We ran DD-PBE0 on HSE06 geometries on C on Si's site next to Ti on Si's site in 4H-SiC (P63mc) (4H polytype, charge -1, spin 1/2, on the quasi-cubic site of Si and the quasi-cubic site of Si, about C1 symmetry) and found that its total carbon spin population is 0.14 electrons, its total silicon spin population is 0.15 electrons and its total titanium spin population is 0.71 electrons.